{"compound": "LaEuP2O8", "space_group": "I-4m2", "method": "PBEsol", "ΔEf [eV per atom]": -2.98}
{"compound": "CoFe", "system": "(110) film, about 10 Å thick, with Al for the outermost Fe", "method": "r²SCAN", "magnetization M [μB per atom]": 1.62}
{"compound": "RuNbO4", "space_group": "#65", "system": "fluorine at the oxygen position (next to 2 Nb and 1 Ru), 1 in 16", "method": "PBEsol", "ΔE_sub [eV]": -0.35}
{"compound": "AlTaO4", "space_group": "I41md", "system": "Sn substituting for Al, 1 in 6", "method": "PBE", "lattice constant a [angstrom]": 6.571, "cell parameter along the c axis [angstrom]": 6.067, "avg. dopant–NN distance (6 neighbors) [angstrom]": 2.093, "ΔV_atom/V_atom [%]": 2.933}
{"compound": "L12 MnNi3", "method": "LDA (VWN)", "mean density of states in a window of roughly ±0.4 eV centred on EF [states/eV per atom]": 1.130, "spin polarization near EF [%]": 16.02, "maximum site-projected spin moment [μB]": 3.027, "lab value": "ordered moment 3.2 μB (for Mn, ordered alloy)"}
{"compound": "Si2CGe", "space_group": "#160", "system": "(11-20)-oriented surface, 6.9 Å film", "method": "PBE", "work function [eV]": 4.45}
{"compound": "ordered CdTe0.5Se0.5", "space_group": "#115", "method": "WC", "remark": "doubtful: it includes the strain energy of another functional's geometry", "alloy formation enthalpy from the F-43m parent compounds CdTe and CdSe [meV per atom]": 13.80}
{"compound": "In6SbAs2P3", "space_group": "#157", "method": "AM05", "theoretical E_LUMO − E_HOMO [eV]": 0.000}
{"compound": "ordered Hf0.5Ti0.5O2", "space_group": "#12", "system": "(100)-oriented surface, 6.1 Å film", "method": "MACE-MPA-0 (machine-learned potential)", "surface energy [J/m²]": 1.46}
{"compound": "melonite (NiTe2)", "system": "(10-10)-oriented surface, 6.6 Å film", "method": "PBE", "⟨dNN⟩ [angstrom]": 2.542, "extent of the slab's atomic coordinates along the surface normal [angstrom]": 5.292, "shortest nearest-neighbor distance [angstrom]": 2.539}
{"compound": "SnSb2Te4", "space_group": "#166", "system": "neutral tellurium-on-tin antisite, 28-atom cell, from the pure elements", "method": "PET-OMat-S (machine-learned potential)", "remark": "doubtful: it includes the strain energy of another functional's geometry", "formation enthalpy [eV]": 1.31}
{"compound": "V2Al5", "space_group": "#127", "system": "(100)-oriented surface, 9.0 Å film", "method": "PET-OMat-S (machine-learned potential)", "surface energy [J/m²]": 1.87}